{"compound": "In2GaAlO6", "space_group": "P-6m2", "method": "GW (G₀W₀@PBEsol)", "calculated smallest direct gap [eV]": 3.758}
{"compound": "PtSn3S6Se2", "space_group": "No. 8", "system": "at 2 GPa", "method": "HSE06@PBE", "calculated band gap [eV]": 1.38}